DFT results

- Be4PdZn (F-43m): DFT-PBE density 5.831 g/cm³, mean distance to the nearest neighbour 2.306 Å, lattice constant a 6.186 Å, mean distance from the Pd site to its 16 nearest neighbours 2.592 Å
- LaNbO4 (lanthanum orthoniobate) (P-4m2): DFT-r2SCAN density 6.505 g/cm³, mean distance to the nearest neighbour 2.154 Å, lattice constant a 3.619 Å, lattice constant c 5.764 Å, mean distance from the La site to its 4 nearest neighbours 2.285 Å [measured: LaNbO4 (monoclinic, C2/c): density = 5.906 g/cm³ (powder, X-ray density, XRD unit cell)]
- TiNbO4 (R-3m): DFT-PBE density 5.678 g/cm³, mean distance to the nearest neighbour 2.118 Å, lattice constant a 3.504 Å, lattice constant c 16.90 Å, mean distance from the Ti site to its 8 nearest neighbours 2.145 Å
- CuZn3O4 (P3m1): DFT-PBE density 5.481 g/cm³, mean distance to the nearest neighbour 1.987 Å, lattice constant a 3.269 Å, lattice constant c 10.59 Å, mean distance from the Cu site to its 4 nearest neighbours 1.992 Å
- NaMg2Ta3O10 (P4/mmm): DFT-PBE density 5.657 g/cm³, mean distance to the nearest neighbour 2.051 Å, lattice constant a 3.905 Å, lattice constant c 14.90 Å, mean distance from the Mg site to its 12 nearest neighbours 2.763 Å
- WCrO6 (Cmm2): DFT-PBE density 5.055 g/cm³, mean distance to the nearest neighbour 1.718 Å, lattice constant a 10.65 Å, lattice constant b 10.75 Å, lattice constant c 3.806 Å, mean distance from the Cr site to its 3 nearest neighbours 1.636 Å
- eulytine (bismuth orthosilicate), -0.8% uniaxial strain along [001]: DFT-PBEsol density 6.840 g/cm³, mean distance to the nearest neighbour 1.756 Å, shortest distance from Bi to its first shell of neighbours 2.188 Å, longest distance from Bi to its first shell of neighbours 2.196 Å, mean transverse strain 0.140 % [measured: unstrained Bi4Si3O12 (I-43d): density = 6.8 g/cm³ (single crystal)]
- YAlSi2O7 (C2/m): DFT-PBE density 3.809 g/cm³, mean distance to the nearest neighbour 1.713 Å, lattice constant a 10.27 Å, lattice constant b 8.277 Å, lattice constant c 6.585 Å, β of the conventional cell 117.8 °
- TaMoN2 (P-6m2): DFT-PBEsol density 12.45 g/cm³, mean distance to the nearest neighbour 2.171 Å, lattice constant a 2.932 Å, lattice constant c 5.464 Å, mean distance from the Ta site to its 6 nearest neighbours 2.182 Å
- TaSi (Cmmm): DFT (LDA) density 11.43 g/cm³, mean distance to the nearest neighbour 2.567 Å, lattice constant a 3.509 Å, lattice constant b 4.618 Å, lattice constant c 3.748 Å, mean distance from the Ta site to its 12 nearest neighbours 2.814 Å
- SnAl5 (C2/m): DFT-PBEsol density 3.873 g/cm³, mean distance to the nearest neighbour 2.846 Å, lattice constant b 2.998 Å, lattice constant c 6.010 Å, β of the conventional cell 103.2 °, mean distance from the Sn site to its 12 nearest neighbours 3.022 Å
- HfMoN2 (C2/m): DFT-r2SCAN density 11.74 g/cm³, mean distance to the nearest neighbour 2.189 Å, lattice constant a 12.27 Å, lattice constant b 2.986 Å, lattice constant c 5.146 Å, β of the conventional cell 114.8 °